DFT results

Li₄RbCsCl₆ in C2/m by PBEsol → theoretical energy band gap 5.33 eV
NiCo₅Fe₆ in Pmmm by LDA → N(E) within ~0.4 eV of EF 1.048 states/eV per atom, spin polarization around the Fermi energy -63.58 %, maximum local spin moment 2.685 μB